Simulation summary

r2SCAN on r2SCAN+rVV10 geometries predicts that a free-standing (111) slab of monoclinic (P21/c) ZrO2 with 5 cation layers (2 O replaced by 2 F apiece on each surface per 49 Å² cell) (remark: not checked against measurements) has a surface energy σ (mean of both faces, relative to the crystal and free HF and H2O at 0 K) of -0.06 J m⁻², a relative energy (references: monoclinic P21/c bulk, free HF and free H2O, 0 K) of -17.7 meV per cation, a substitution energy per O replaced with 2 F, relative to the clean slab, with HF as reactant and H2O as by-product (negative if exothermic) of -2.155 eV and an absolute value of the vacuum-level discontinuity across the film of 0.00 eV. HSE06 on r2SCAN+rVV10 geometries predicts that a free-standing (110) slab of monoclinic (P21/c) Hf0.5Zr0.5O2 with 7 cation layers (alternating Hf/Zr atomic layers, clean surfaces) (remark: not checked against measurements) has a surface energy σ (mean of both faces) of 1.62 J m⁻², an energy with respect to the bulk monoclinic (P21/c) phase of 550.9 meV per cation, a parent-crystal ΔE vs. bulk monoclinic (P21/c) of 0.1 meV per cation and an absolute value of the vacuum-level discontinuity across the film of 0.13 eV. LDA on r2SCAN+rVV10 geometries gives a free-standing (100) film of 6 cation layers cut from brookite (Pbca) TiO2 (indexed on a 9.2 × 5.4 × 5.1 Å cell, with 1 × (O replaced by NH) on each face per 28 Å² cell) (remark: not checked against measurements) a surface energy σ (mean of both faces, relative to the crystal and free NH3 and H2O at 0 K) of 1.82 J m⁻² and an energy of reaction of the bare film with NH3 to release H2O, per O replaced by NH (exothermic if negative) of 1.069 eV. HSE06 on r2SCAN+rVV10 geometries predicts that a t-HfO2 (001) slab in vacuum (P42/nmc, 5 cation layers) (indices based on a 3.6 × 3.6 × 5.2 Å unit cell, bare surfaces) (remark: not checked against measurements; it may have no barrier to the lower form; only metastable) has a surface energy σ (mean of both faces) of 1.33 J m⁻², an energy with respect to the bulk monoclinic (P21/c) phase of 576.1 meV per cation and an absolute value of the vacuum-level discontinuity across the film of 0.01 eV. r2SCAN+rVV10//rev-vdW-DF2 predicts that the (110) RhSi surface in Pnma (outer planes as cut: Si/Si/Rh/Rh at depths of 0.0/0.4/0.8/0.9 Å, axes: 5.6 × 3.1 × 6.4 Å) (remark: not checked against measurements) has a surface energy σ (at mid-range chemical potentials) of 2.23 J m⁻². one-shot HSE06 on r2SCAN+rVV10 orbitals and geometries predicts that a freestanding (100)-oriented film of θ-phase Al2O3 (C2/m, 5 cation layers thick) (indices based on a 11.8 × 2.9 × 5.6 Å unit cell, bare surfaces) (remark: not checked against measurements) has a surface energy σ (mean of both faces) of 0.98 J m⁻², an energy relative to the bulk α (corundum, R-3c) phase of 244.9 meV per cation and an energy of the crystal that it was cut from relative to the bulk α (corundum, R-3c) phase of 45.1 meV per cation. optB88-vdW//rev-vdW-DF2 predicts that the (211) Mo3Al surface in Pm-3n (outer planes as cut: Mo2/Mo2/Al2Mo2/Mo2 at depths of 0.0/1.0/1.5/2.0 Å) (remark: not checked against measurements) has a surface energy σ (at mid-range chemical potentials) of 3.29 J m⁻². rev-vdW-DF2 gives the (102) PtSi surface in Pnma (outer planes as cut: Si/Si/Pt/Si at depths of 0.0/0.1/0.3/0.4 Å, axes: 5.7 × 3.6 × 6.0 Å) (remark: not checked against measurements) a surface energy σ (at mid-range chemical potentials) of 1.98 J m⁻², a surface energy σ (Si-poor limit) of 2.07 J m⁻² and a surface energy σ (Si-rich limit) of 1.89 J m⁻². r2SCAN on r2SCAN+rVV10 geometries predicts that a free-standing (11-20) film of 10 cation layers cut from wurtzite (P63mc) AlN (with 4 H2O taken up on each face per 27 Å² cell) (remark: the same calculation in r2SCAN+rVV10 missed its lab check) has a surface energy σ (mean of both faces, relative to the crystal and free H2O at 0 K) of -2.34 J m⁻² and an E_ads per H2O on the clean slab (negative if exothermic) of -2.033 eV.